CdGeO<sub>3</sub> (space group I-4, tetragonal); r²SCAN; formation energy -1.5 eV per atom
intermetallic RbCaPt<sub>4</sub> (space group Cmmm, orthorhombic); r²SCAN; formation energy -0.5 eV per atom
Ba2MgPoO6 (space group Fm-3m); r²SCAN; formation energy -2.3 eV per atom
HfTa<sub>4</sub>C<sub>5</sub> (hafnium tantalum carbide) (space group R-3m, rhombohedral); r²SCAN; formation energy -0.8 eV per atom